Simulation summary

| Compound | Space group | Case | Functional | Result |
|---|---|---|---|---|
| SrFeO$_{4}$ | I4$_{1}$/a | bands: r2scan | r2SCAN | frontier d-electron bandwidth W 0.78 eV; largest hopping integral in the frontier d bands 0.089 eV; frontier d-level spread 0.05 eV |
| CsMnAs | P4/nmm | - | r2SCAN | ρ$_{calc}$ 4.94 g/cm³; signed distance to the hull of all other phases (positive above) -137 meV atom⁻¹; crystal binding energy relative to isolated atoms 2.92 eV per atom |
| Cs$_{3}$Co$_{2}$Fe$_{2}$O$_{8}$ | P1 | - | r²SCAN+U | V/N 19 Å³/atom |
| Pb6Mg2Ge11O30 | P3 | - | r²SCAN+rVV10 | formation enthalpy -1.8 eV per atom |
| KNaAg2(CO3)2 | Cm | gap: HSE06, wavelength: 589, thickness: 500 | r²SCAN with independent particles and HSE06's gap | high-frequency dielectric constant ε$_{∞}$ in the independent-particle approximation 3.32 |
| Hg$_{2}$Br$_{3}$Cl | Pmc2$_{1}$ | - | r²SCAN+rVV10 | theoretical band gap 2.7 eV |
| CuAlSnSe$_{4}$ | P222 | - | r²SCAN with spin-orbit coupling | Rashba coupling strength α$_{R}$ at the bottom of the conduction band in r2SCAN 0.19 eV Å; fraction of the CBM spin texture along a single axis (r2SCAN) 50 %; overall single-axis fraction of the CBM spin texture (r2SCAN) 50 %; valley splitting at the valence band maximum (r2SCAN) 0.000 meV |
| LaLuSe$_{3}$ | Cmcm | - | HSE06 | theoretical minimum vertical gap between the valence and conduction bands 1.65 eV |
| BiCmBr$_{6}$ | Amm2 | - | r²SCAN+rVV10 | theoretical band gap 2.6 eV |
| K$_{4}$CuO$_{4}$ | P$\bar{1}$ | - | r2SCAN | total magnetic moment per atom 0.1 μ_B/atom |
| LaCdSn | P63/mmc | - | r2SCAN | ρ$_{calc}$ 7.31 g/cm³; signed distance to the hull of all other phases (positive above) 74 meV atom⁻¹; crystal binding energy relative to isolated atoms 3.41 eV per atom; DOS at E$_{F}$ 0.60 per eV per atom |
| Y$_{3}$Sc$_{2}$Al$_{5}$B$_{20}$ | Cmmm | - | r2SCAN | V/N 10 Å³/atom |
| CsNbCl3 | P63/mmc | - | PBE | total magnetic moment per atom 0.6 μ_B/atom |
| PdPt$_{2}$I$_{6}$ | P$\bar{1}$ | - | HSE06 | theoretical minimum vertical gap between the valence and conduction bands 1.47 eV |
| BeThN$_{2}$ | R$\bar{3}$m | - | r2SCAN | V/N 16 Å³/atom |
| Cd$_{3}$GaSb$_{3}$ | P2$_{1}$/c | - | r²SCAN+rVV10 | V/N 29 Å³/atom |
| CsSb$_{2}$S$_{4}$ | P$\bar{1}$ | - | HSE06 | theoretical minimum vertical gap between the valence and conduction bands 2.31 eV |
| Pd$_{4}$In$_{3}$Al | Pm$\bar{3}$m | - | r2SCAN | formation enthalpy -0.3 eV per atom |
| Cs$_{2}$PbVCl$_{6}$ | Fm$\bar{3}$m | - | PBE | V/N 31 Å³/atom |
| LaNi$_{3}$B | Imma | - | r2SCAN | ρ$_{calc}$ 7.55 g/cm³; signed distance to the hull of all other phases (positive above) -39 meV atom⁻¹; crystal binding energy relative to isolated atoms 5.25 eV per atom; DOS at E$_{F}$ 0.52 per eV per atom |
| GaAlN$_{2}$ | Pna2$_{1}$ | - | an optimally tuned hybrid (PBE-based) | SR exact-exchange weight from optimal tuning 26.6 %; ⟨r²⟩ − ⟨r⟩² of the Wannier function used for tuning 1.39 Å² |
| NaCaAs | F$\bar{4}$3m | - | HSE06 | total magnetic moment per atom 0.0 μ_B/atom |
| NaCuSe | P4/nmm | - | r2SCAN | total magnetic moment per atom 0.0 μ_B/atom |
| TlRhSn$_{2}$S$_{6}$ | C2/m | - | HSE06 | theoretical minimum vertical gap between the valence and conduction bands 1.85 eV |
| CaMgSn | Pnma | - | r2SCAN | ρ$_{calc}$ 3.76 g/cm³; crystal binding energy relative to isolated atoms 3.00 eV per atom; DOS at E$_{F}$ 0.04 per eV per atom |
| SnI2F2 | I4/mmm | - | HSE06 | theoretical band gap 1.4 eV |
| TcP3 | Pnma | - | HSE06 | theoretical band gap 0.9 eV |
| MgSnO$_{2}$(OH)$_{2}$ | P1 | - | r²SCAN+rVV10 | formation enthalpy -1.9 eV per atom |
| Mn$_{2}$P$_{3}$ | Pcca | non-spin-polarized | r2SCAN | formation enthalpy -0.2 eV per atom |
| RbBiHf2O6 | Amm2 | - | HSEsol | theoretical band gap 5.2 eV |
| Zn$_{3}$Al$_{2}$Te$_{6}$ | C2 | - | HSEsol | total magnetic moment per atom 0.0 μ_B/atom |
| ScMgTl | P63/mmc | (0001) surface | r2SCAN | specific surface energy 1.1 J m-2 |